r²SCAN with HSE06 band edges predicts that O_{S} in Dy₂OS₂ (#14) (site 4e, (x, y, z) = (0.18, 0.63, 0.58), μ limit with the lowest defect E_form) has a formation energy (charge +1, Fermi level at VBM) of 1.16 eV and a formation energy (charge 0, Fermi level at VBM) of 1.43 eV. r2SCAN predicts that intermetallic La₂AuZn₄Al₃ (#115) has an absolute value of eQV_zz/h at the gold nucleus of 57.8 MHz and a highest-frequency Au NQR line of 28.9 MHz. r²SCAN + spin-orbit coupling gives intermetallic Mn₂Rh₉Zn (#123) a magnetic anisotropy constant K of -0.75 MJ/m³ and an E_MCA of -0.38 meV per magnetic atom. HSE06 + spin-orbit coupling gives titanium iron silicide (TiFe₄Si₃) (#123) a S_undoped(600 K) with DOS scattering of 900 μV/K and a S_undoped(900 K) with DOS scattering of 618 μV/K. r²SCAN+rVV10 predicts that barium tin antimonide (BaSn₄Sb₂) (#166) has a K of 30.6 GPa and a universal anisotropy of 4.7. r2SCAN predicts that Si with an a-Al₀.₇Si₀.₃O₁.₆₅ overlayer (remark: a learned potential made the glass; this method failed its lab check) has an insulator mass density ρ of 2.523 g cm⁻³ and an electronic dielectric constant of the gate insulator of 2.377. r2SCAN predicts that La₂(CN₂)NCl (#65) (temperature: 600 K) has a median mean free path (MFP) of heat-conducting phonons of 6.8 nm and a median phonon scattering time for heat-carrying modes of 3.2 ps. r2SCAN gives calcium copper ruthenium oxide (Ca₂CuRuO₆) (#5) a mean-field ordering temperature of 237 K, a paramagnetic Curie temperature θ_p of -187 K, a spin-wave exchange stiffness D of 814 meV Å² and an exchange stiffness of 2.9 pJ/m. r2SCAN predicts that chalcopyrite ZnGeN₂ has a hole polaron effective mass of 1.1 m_0. r²SCAN+rVV10 shifted to the HSE06 gap gives rubidium cerium cadmium selenide (RbCeCdSe₃) (#63) a refractive index for 589 nm light polarised parallel to the a-axis of 2.23, a n (E ∥ b, λ = 589 nm) of 2.13 and a refractive index n in the crystallographic c direction at λ = 589 nm of 2.22. r2SCAN predicts that intermetallic CaIrZn (#12) has an absolute value of eQV_zz/h at the iridium nucleus of 66.3 MHz and a highest-frequency Ir NQR line of 36.9 MHz. r²SCAN+rVV10 with HSE06 band edges gives Im-3 IrSb3(110) on Fm-3m Mg2Si(110) a VBO (IrSb₃ − Mg₂Si) of 0.30 eV and a CBO (IrSb₃ − Mg₂Si) of 0.46 eV. r2SCAN predicts that BaIrZnIn2 (P4/mmm) has an absolute value of eQV_zz/h at the iridium nucleus of 77.6 MHz and a highest-frequency Ir NQR line of 38.8 MHz. r2SCAN gives CaB₂S₄ (#60) (temperature: 300 K) a 100 × τ_4ph⁻¹/τ_total⁻¹ for heat-carrying modes of 11 and a coherence contribution to lattice thermal conductivity in percent of 16. r2SCAN gives CaN (C2/m) (at 300 K) a 100 × τ_4ph⁻¹/τ_total⁻¹ for heat-carrying modes of 4. r2SCAN gives TiMoCrMn (F-43m) a stiffness matrix element C44 of 43.4 GPa. r²SCAN+rVV10 gives the 197Au Mössbauer spectrum of cesium gold protactinium sulfide (CsAuPaS₃) (#63) an Au Mössbauer ΔE_Q of -2.07 mm/s, a main component V_zz of the EFG tensor at Au of -19.4 ×10²¹ V/m² and an Au-site field-gradient asymmetry parameter of 0.24. HSE06 predicts that Va_{B} in zinc blende BP (#216) (remark: further charges may be stable) has a donor level (+1/0) above E_v of 0.32 eV, a donor level (+1/0) below E_c of 1.64 eV, an acceptor level (0/-1) above E_v of 0.84 eV, an acceptor level (0/-1) below E_c of 1.13 eV, a double acceptor level (-1/-2) above E_v of 1.70 eV and a double acceptor level (-1/-2) below E_c of 0.26 eV. r²SCAN+U gives calcium yttrium titanium oxide (CaY₃Ti₄O₁₂) (#1) a m_e* (DOS) of 5.1 m_0, a N_c at room temperature of 2.9e+20 cm^-3, a separation between the lowest conduction band and the next one of the same spin of 0.05 eV, an absolute energy difference between the majority- and minority-spin conduction band edges of 0.07 eV, a hole effective mass of 5.7 m_0 and a hole density-of-states effective mass of 5.9 m_0. r²SCAN + spin-orbit coupling predicts that intermetallic V₃CrNi₁₂ (#123) has a m_L(Cr) with spins along the c direction of 0.004 μ_B and an orbital magnetic moment of chromium with spins along the a axis of 0.002 μ_B. r²SCAN+rVV10 gives potassium gold protactinium telluride (KAuPaTe₄) (#11) a main component V_zz of the EFG tensor at Au of -18.5 ×10²¹ V/m² and an Au-site field-gradient asymmetry parameter of 0.87. r2SCAN gives actinium silver iridium oxide (Ac₂AgIrO₈) (#2) an absolute value of eQV_zz/h at the iridium nucleus of 318 MHz and a highest-frequency Ir NQR line of 168 MHz. r2SCAN gives Y₃CP (#63) a net magnetization of 0.0 μ_B/atom. r²SCAN + spin-orbit coupling predicts that holes in YNbN2 (P63/mmc) (remark: The undoped crystal's own electrons and holes change the coefficient by 10 μV/K or more up to 10¹⁸ per cm³ at 300 K, up to 10¹⁹ at 600 K and up to 10²⁰ at 900 K, and the second set's often at heavier doping and lower temperature too. Those values hang on the gap, and on giving electrons and holes the same relaxation time. r2SCAN usually makes a gap too narrow. HSE06 gives these bands a gap of 0.35 eV) has a Seebeck coefficient S at T = 900 K and doping concentration 1e+18 cm⁻³ of 1 μV/K.